Simulation summary

When cubic AlLiCs2Cl6 [Fm-3m] (under an applied pressure of 0.5 GPa) is calculated with r²SCAN, the average volume per atom is 25.3 Å3/atom.
When tetragonal SnHgCuAgTe4 [I-4] is calculated with PET-OMAD-S (machine-learned potential), the average volume per atom is 31.3 Å3/atom.
We ran PBEsol on β1-Cu3Al [Fm-3m] (-0.75% uniaxial strain along [111]) and found that its average volume per atom is 11.9 Å3/atom.
We ran rVV10 on GeCl3 [R-3] and found that its average volume per atom is 29.5 Å3/atom.
When hexagonal Ti3Zr3Ge2As [P-62m] (under biaxial strain of +2% in the (0001) plane) is calculated with r²SCAN, the average volume per atom is 18.3 Å3/atom.
When SnPtS4 [P-3m1] (at 0.5 GPa) is calculated with r2SCAN+D3(BJ), the average volume per atom is 20.5 Å3/atom.
When Cd2Al [P-62m] is calculated with HSE06, the average volume per atom is 21.4 Å3/atom.
We ran WC on trigonal InZn3LaBa [P3m1] and found that its average volume per atom is 25.9 Å3/atom.